YV6Ge6 in P6/mmm, #191; r2SCAN meta-GGA; main component Vzz of the EFG tensor at Y: -2.23 ×10²¹ V/m²; ηQ(Y): 0.00; main component Vzz of the EFG tensor at V: -5.56 ×10²¹ V/m²; ηQ(V): 0.79; V NQCC (absolute value): 6.99 MHz; highest NQR transition frequency for V: 1.40 MHz